First-principles data

triclinic F4 Hg2 Mo1 O2 in #1
functional: r²SCAN+rVV10
density: 7.11 g/cm³
energy above competing phases: -15 meV/atom
cohesive energy: 3.85 eV/atom

tetragonal Ca1 Li1 P1 in #129
functional: r²SCAN+rVV10
density: 2.27 g/cm³
energy above competing phases: 18 meV/atom
cohesive energy: 3.65 eV/atom

tetragonal H1 Li2 Na1 Pd4 in #107
functional: DFT-r2SCAN
density: 7.26 g/cm³
cohesive energy: 3.11 eV/atom
states at Fermi level: 0.337 per eV per atom

kesterite-type copper zinc germanium sulfide
functional: DFT-r2SCAN
density: 4.41 g/cm³
energy above competing phases: -6 meV/atom
cohesive energy: 3.69 eV/atom
measured: Cu2ZnGeS4 (tetragonal): density 4.3561 g/cm³ (from lattice parameters, X-ray)

orthorhombic As1 P2 Rb2 in #69
functional: DFT-r2SCAN
density: 3.07 g/cm³
energy above competing phases: 14 meV/atom
cohesive energy: 2.78 eV/atom

dolomite calcium magnesium carbonate
functional: DFT-r2SCAN
density: 2.88 g/cm³
energy above competing phases: -6 meV/atom
cohesive energy: 5.93 eV/atom
measured: density 2.85 g/cm³ (dolomite, 298 K)

tetragonal Na2 S4 Sn1 Sr1 in #121
functional: DFT-r2SCAN
density: 3.10 g/cm³
energy above competing phases: 49 meV/atom
cohesive energy: 3.72 eV/atom
measured: Na2 S4 Sn1 Sr1 (trigonal, R3c): density 3.248 g/cm³ (calculated from X-ray cell)

Pt2Ga3 in P-3m1
functional: optB86b-vdW
density: 11.93 g/cm³
energy above competing phases: 6 meV/atom
states at Fermi level: 0.23 per eV per atom

2H-molybdenum disulfide in #194
functional: vdW-DF-cx
density: 5.04 g/cm³
energy above competing phases: -294 meV/atom
measured: density 5.06 g/cm³ (molybdenite)

rhombohedral F6 In1 K3 in #148
functional: DFT-r2SCAN
density: 3.19 g/cm³
energy above competing phases: 9 meV/atom
cohesive energy: 4.01 eV/atom

monoclinic Hg5 O10 Re2 in #14
functional: r²SCAN+rVV10
density: 8.77 g/cm³
energy above competing phases: -30 meV/atom
cohesive energy: 3.98 eV/atom

AcSnO2Br in I4mm
functional: DFT-r2SCAN
density: 6.86 g/cm³
energy above competing phases: 100 meV/atom
cohesive energy: 5.21 eV/atom

rhombohedral Al1 Bi1 F6 in #148
functional: r²SCAN+rVV10
density: 5.52 g/cm³
energy above competing phases: 66 meV/atom
cohesive energy: 4.67 eV/atom

tetragonal As2 Pd1 Ru1 Sr1 in #119
functional: DFT-r2SCAN
density: 7.27 g/cm³
energy above competing phases: 99 meV/atom
cohesive energy: 4.30 eV/atom
states at Fermi level: 0.69 per eV per atom

LaNiSb in P63/mmc
functional: r²SCAN+rVV10
density: 7.52 g/cm³
energy above competing phases: 45 meV/atom
cohesive energy: 4.95 eV/atom
states at Fermi level: 0.33 per eV per atom

SrCu2(BO3)2 in I-42m
functional: DFT-r2SCAN
density: 4.08 g/cm³
energy above competing phases: 35 meV/atom
cohesive energy: 5.65 eV/atom
measured: density 4.1 g/cm³ (tetragonal)

rhombohedral As2 Li4 Zn1 in #160
functional: r²SCAN+rVV10
density: 3.76 g/cm³
energy above competing phases: 18 meV/atom
cohesive energy: 2.75 eV/atom

monoclinic Br1 Pb2 S2 Tl1 in #12
functional: r²SCAN+rVV10
density: 7.46 g/cm³
energy above competing phases: 32 meV/atom
cohesive energy: 3.43 eV/atom

tetragonal Be1 F4 Hg3 in #82
functional: optB86b-vdW
density: 7.20 g/cm³
energy above competing phases: 80 meV/atom

La2SiTe in R-3m
functional: r²SCAN+rVV10
density: 5.55 g/cm³
energy above competing phases: 28 meV/atom
cohesive energy: 5.30 eV/atom
states at Fermi level: 0.10 per eV per atom

B2CN2 in Cm
functional: r²SCAN+rVV10
density: 2.30 g/cm³
energy above competing phases: 110 meV/atom
cohesive energy: 7.00 eV/atom

Pa2HfIn4 in P4/mbm
functional: DFT-r2SCAN
density: 10.05 g/cm³
energy above competing phases: 241 meV/atom
cohesive energy: 4.08 eV/atom
states at Fermi level: 1.14 per eV per atom

ThSi2 in P6/mmm
functional: DFT-r2SCAN
density: 7.81 g/cm³
cohesive energy: 5.72 eV/atom
states at Fermi level: 0.43 per eV per atom
measured: density 7.78 g/cm³ (β, hexagonal, theoretical (X-ray) density)

TaSi in Cmcm
functional: DFT-r2SCAN
density: 11.48 g/cm³
energy above competing phases: 139 meV/atom
cohesive energy: 6.75 eV/atom
states at Fermi level: 0.47 per eV per atom

rhombohedral thallium pyrovanadate in #166
functional: r²SCAN+rVV10
density: 6.62 g/cm³
energy above competing phases: 44 meV/atom
cohesive energy: 4.86 eV/atom
measured: Tl4V2O7 (phase not stated): density 8.21 g/cm³ (292 K)

Cu2ZnHfTe4 in P-42m
functional: DFT-r2SCAN
density: 6.51 g/cm³
energy above competing phases: 35 meV/atom
cohesive energy: 3.61 eV/atom

rhombohedral Al3 As1 S6 in #146
functional: DFT-r2SCAN
density: 2.37 g/cm³
energy above competing phases: 108 meV/atom
cohesive energy: 4.00 eV/atom

rhombohedral Ba1 F1 In1 P1 in #166
functional: DFT-r2SCAN
density: 5.00 g/cm³
energy above competing phases: 20 meV/atom
cohesive energy: 4.21 eV/atom

ScCrO3 in Pnma
functional: r²SCAN+U
density: 4.83 g/cm³
energy above competing phases: 23 meV/atom

InGa8Sn in P2/m
functional: DFT-r2SCAN
density: 6.32 g/cm³
cohesive energy: 2.71 eV/atom
states at Fermi level: 0.357 per eV per atom

monoclinic Br1 F2 In1 in #12
functional: optB86b-vdW
density: 4.60 g/cm³
energy above competing phases: 46 meV/atom

calcite-type AlBO3 in R-3c
functional: DFT-r2SCAN
density: 3.60 g/cm³
energy above competing phases: 1 meV/atom
cohesive energy: 6.62 eV/atom